1. clean Ru(0001), surface Ru atom (bonded to 9 Ru, and to C and O of the adsorbate; 0.1 Å above the adsorbate-free surface's top heavy atom) beside intact adsorbed acetone, coverage = 0.99/nm2: RPBE ΔSCF on r2SCAN+rVV10 geometries E_B(Ru 3d5/2) (E_F = 0, calibrated to one experimental line) 279.87 eV, Ru 3d5/2 relative binding energy (substrate line set to zero) -0.12 eV